crystal & symmetry & case & method & remark & result \\
\hline
tetragonal ordered AlSb$_{0.5}$As$_{0.5}$ & P-4m2, tetragonal & oxygen interstitial defect, ordered phase of the alloy & DD-RSH-CAM & a lower state may be missing; spin-orbit coupling matters here, and is left out; this method missed its lab check & charge-state transition level (2-/-) referenced to the VBM 0.92 eV; charge-state transition level (2-/-) under the CBM 0.50 eV \\
tetragonal BaTiO$_{3}$ & P4mm, tetragonal & lead on the titanium site & r2SCAN with HSE06 band edges & the perfect host is probably unstable at 0 K; spin-orbit coupling matters here, and is left out; the host's gap is unsure & charge-state transition level (2-/0) referenced to the VBM 2.65 eV; charge-state transition level (2-/0) under the CBM 0.66 eV \\
c-In$_{2}$O$_{3}$ & - & fluorine on the oxygen site next to an indium-site vacancy, In site type: 6 × O at mean 2.19 Å, spin polarization 1 μB at q = -1 and 0 μB at q = -2 & DD-r2SCAN & one charge is never the lowest (negative U) & charge-state transition level (2-/-) referenced to the VBM 2.23 eV; charge-state transition level (2-/-) under the CBM 1.29 eV \\
Lu substituting for W in free-standing monolayer 2H-WSe$_{2}$ & - & - & HSE06 hybrid DFT & such values missed their lab check & charge-state transition level (0/+) referenced to the VBM -0.11 eV; charge-state transition level (0/+) under the CBM 2.19 eV; defect level ε(+1/0) with respect to the vacuum level -5.58 eV; charge-state transition level (-/0) referenced to the VBM 0.91 eV; charge-state transition level (-/0) under the CBM 1.17 eV; defect level ε(0/-1) with respect to the vacuum level -4.56 eV \\